Computed values

- epsilon-HfH₂, (001) plane strained biaxially by -0.8%: PET-MAD-S 1.6 (machine-learned potential) (remark: doubtful: it relaxed to a cell whose proportions differ from the given one's by over 8%) energy relative to the unstrained structure 0.239 meV per atom, mean in-plane stress σ∥ (positive = tensile) -0.421 GPa
- cubic CdS [#216], [111] axis strained uniaxially by +3.6%: Stillinger-Weber (force field) energy relative to the unstrained structure 10.89 meV per atom, uniaxial tensile stress (negative in compression) 3.897 GPa
- antifluorite Rb₂Te [#225], [001] axis strained uniaxially by -2%: LDA energy relative to the unstrained structure 1.125 meV per atom, uniaxial tensile stress (negative in compression) -0.321 GPa
- zincite (ZnO), biaxially strained by +3.6% in the (0001) plane, cell otherwise fixed: PET-MAD-S 1.6 (machine-learned potential) energy relative to the unstrained structure 30.07 meV per atom, mean in-plane stress σ∥ (positive = tensile) 10.56 GPa